Calculated properties

Crystal  Space group  System  Method  Remark  Result
SrHfMn2Ga10 intermetallic  Pmmm  ε_biax = +1.2% in the (001) plane  LDA  -  mean atomic volume 17 Å^3/atom
Y2GaAlN4  Pmm2  -  LDA  doubtful: it includes the strain energy of another functional's geometry  formation enthalpy -1.3 eV/atom
ScMg2Se3F  P-6m2  ε_biax = -1.5% in the (0001) plane  WC  -  mean atomic volume 18 Å^3/atom
In4Ga2P3As3  Cm  -  HSE06  -  calculated VBM–CBM gap 1.3 eV
ordered Zr0.25Ti0.75Si  Pmm2  -  PBE  -  mean atomic volume 16 Å^3/atom
Sc2Ge2Te5  P-3m1  -3% biaxial strain in the (0001) plane  rVV10  -  lowest zone-centre optic mode frequency (negative when imaginary) 35.55 cm-1
ordered In1.5Ga0.5O3  R3  ε_[0001] = -2.4%, uniaxial  PBE  -  cell parameter a 5.473 Å; c-axis length 14.06 Å; ρ_calc 6.968 g/cc; average nearest-neighbor distance 2.067 Å; minimum first-shell distance around O 1.990 Å; first-shell O bond distance (max.) 2.294 Å
HfTa2C3  Immm  -0.5% biaxial strain in the (001) plane  LDA+SOC  -  electronic density of states near the Fermi level (within about 0.2 eV) 0.276 states/eV per atom
zirconium platinum germanide ZrPtGe  F-43m  -  LDA  -  stiffness matrix element C44 82.08 GPa
ordered Mg0.5Zn0.5O  R-3m  uniaxial ε_[0001] = -2.25%, ε_⊥ = 0  PBEsol  without LO-TO splitting  maximum zone-center phonon frequency (no LO-TO splitting) 550 cm-1
molybdenum iridium silicide MoIrSi  F-43m  -  LDA  -  mean atomic volume 16 Å^3/atom
Hf2Zr2AuCu intermetallic  C2/m  -  PBEsol  -  minimum first-shell distance around Zr 2.851 Å; first-shell Zr bond distance (max.) 3.279 Å
yttrium scandium nitride YSc4N5  R-3m  -  PBE  doubtful: it includes the strain energy of another functional's geometry  formation enthalpy -1.9 eV/atom
ordered CdS0.75Se0.25  P3m1  -  Stillinger-Weber (force field)  -  Hill shear modulus 38.66 GPa; polycrystalline Young's modulus (Hill) 95.23 GPa; stiffness matrix element C11 112.7 GPa; stiffness matrix element C12 34.46 GPa; stiffness matrix element C13 30.11 GPa; stiffness matrix element C33 117.2 GPa
WMo2S4Se2  Cm  ε_[010] = -1.5%, uniaxial  PBE+D3(BJ)  doubtful  CBM effective mass 0.55 m0
potassium silver chromium fluoride KAgCrF6  Imma  -  r2SCAN  -  highest spin moment of any atom 2.710 μ_B